Computed values

Task: estimate the RPA, on RPBE's structures result for the (111) surface of L12 Pt3Zn (space group Pm-3m).
Answer: hydrogen adsorption energy in the random phase approximation -0.46 eV, E$_{ads}$^RPA(CO) -1.28 eV and atomic hydrogen adsorption energy minus CO adsorption energy within the random-phase approximation (RPA) 0.82 eV